First-principles data

Task: estimate the hybrid DFT (HSE06) result for tetragonal (P42/nmc) ZrO2 with Pb on 3.12% of the cation sites and compensating vacancies on 1.56% of the O sites (stress-free, one quasi-random Zr31PbO63 cell) (remark: not checked against measurements; the tetragonal cell is distorted, and is tetragonal only on average).
Answer: direction-averaged optical permittivity 4.73

Task: estimate the r2SCAN+rVV10 result for 180° domain wall on (010) in ferroelectric orthorhombic Pca2_1 Hf0.5Zr0.5O2 with H substituted for O at the wall (opposite sign of tetragonal distortion in the two domains, no polar-layer offset, local Pbca structure, cations layered along [001], defect of charge +1 at fractional coordinates (0.25, 0.25, 0.25) of the paraelectric parent, 4-coordinated oxygen site, wall area 53 Å² per defect, oxygen crosses the cation plane as the wall moves) (remark: not checked against measurements).
Answer: pristine-wall migration barrier for the same area of wall 0.743 eV

Task: estimate the DFT (r2SCAN) result for Ta (Im-3m) (under [100] uniaxial tensile stress) (remark: this method missed its lab check).
Answer: tensile σ_ideal (first true-stress peak) 13.8 GPa and σ_ideal/E 0.099

Q: What does transition-state theory on rev-vdW-DF2//r2SCAN+rVV10 give for the reaction [C5H7O2]* + Ru(tmm)(CO)3 → [C5H7O2]Ru(tmm)(CO)2* + CO (Ru(tmm)(CO)3 = tricarbonyl(trimethylenemethane)ruthenium) at a full inhibitor layer of acetylacetone (enol) (bound by Hacac → C5H7O2* + H*; 2.6 per nm²) on clean TiSi2(001) with the C54 structure (1.57 nm² slab cell, gas phase at 10 Pa) (remark: not checked against measurements; a higher saddle may lie on the way; from a constrained structure, not a true saddle; the slab has a lower form; with estimated vibrations)?
A: The Arrhenius activation energy for reaction from the adsorbed state (250 °C) is 2.78 eV, the log10[k(250 °C)/s⁻¹] for the adsorbed precursor state reacting is -15.3 and the log10 of the probability of reaction per gas-surface collision at 250 °C is -28.9.

Task: estimate the ωB97M-V/SMD//B3LYP-D4 result for the second transition state in the aqueous cleavage of the Si-N bond of Si(NH2)2(OH)-NHSiH3 (a cluster model of silicon nitride) by H3PO4 (3 further explicit waters, etchant at 1 mol/L, associative path; at this point: H transfer).
Answer: Wiberg bond index of the Si–N bond to the leaving group 0.61, intrinsic atomic orbital (IAO) charge on the Si center 1.76 e and IAO charge on the leaving N -1.08 e

Q: What does LC-ωPBE-D3(BJ)/SMD//B3LYP-D4 give for acid hydrolysis of the Zr–N bond by aqueous H3O⁺ in the Zr(OH)3-NH2 cluster model of an oxidized zirconium nitride surface (reactants plus 3 explicit H2O, etchant conc. 1 M, hydrolysis route) (remark: this method missed its lab check; the metal has fewer neighbors than in many solids, so may react far more easily than its film; the metal may hold too few waters; ωB97M-V's barriers on metals are below measured ones)?
A: The free energy of activation ΔG_act (25 °C, max. rise from reactants or any prior minimum) is 54.5 kJ/mol and the log10 of the per-bond transition state theory rate in s⁻¹ at 25 °C in 1 M etchant is 3.2.

Q: What does DFT (r2SCAN) give for an O atom (bonded to 2 Ga and 1 Zn; to 2 Ga and 2 Zn without the defect; 3.70 Å from the defect) at an O vacancy (charge 0; the missing O was bonded to 1 In, 1 Ga and 2 Zn; nearest metals Zn at 1.5 Å, Ga at 2.0 Å, Zn at 2.3 Å, In at 2.9 Å and Ga at 3.3 Å) in glassy InGaZnO4 (remark: not checked against measurements; a learned potential made the glass; with the core hole its sign may differ)?
A: The initial-state O 1s core-level binding energy shift relative to the O average in the defect-free film is -0.49 eV and the initial-state O 1s core-level binding energy shift relative to the same atom in the defect-free structure is -0.32 eV.

Task: estimate the HSE06 on r2SCAN+rVV10 geometries result for ZrO2 (Pca2₁) ((111) film, ε_biax = +1%, homogeneous ferroelectric switching, layer-swapping path (polar to spacer, spacer to polar)).
Answer: calculated VBM–CBM gap (at the transition state) 5.78 eV

Q: What does CCSD(T)//ωB97X-D3(BJ) give for fragmentation of a free PtI molecule into atomic platinum and the I⁻ anion upon electron capture (remark: not checked against measurements; includes a large, rough spin-orbit shift; a ground state's spin is unsure)?
A: The thermochemical threshold at 0 K is -0.45 eV.

Q: What does r2SCAN+rVV10 give for an unsupported (-101) nanosheet comprising 8 cationic layers of m-HfO2 (P21/c) (35 Å² surface cell, 3 HF added to each of the top and bottom faces) (remark: not checked against measurements; sensitive to the arrangement of H; the k-mesh can miss a band edge)?
A: The VBM depth below the mean vacuum level of the two faces is 8.05 eV, the χ (mean of both faces) is 3.39 eV and the calculated VBM–CBM gap (counting any surface states) is 4.66 eV.

Task: estimate the HSE06-D3//r2SCAN+rVV10 result for toluene adsorbed on α-cristobalite SiO2(101) with 4.9 single silanols per nm² (intact molecule, surface coverage 0.61 nm^-2) (remark: the same calculation in r2SCAN+rVV10 missed its lab check).
Answer: E_slab+ads − E_slab − E_ads,free -0.71 eV

Task: estimate the r2SCAN+rVV10 with PBEsol's Born charges and ε∞ result for BaZrO3 in its perovskite form ((110) thin film, 0% in-plane biaxial strain, C2/c, pseudocubic setting with a ≤ b, single domain, clamped cell, 0 K) (remark: not checked against measurements; its symmetry isn't settled).
Answer: Tr(ε_static)/3 49.1, out-of-plane static dielectric constant 48.7, total (electronic + ionic) dielectric constant along a 49.4, static dielectric tensor component ε_bb 48.2 and total (ionic + electronic) dielectric constant in the c direction 49.6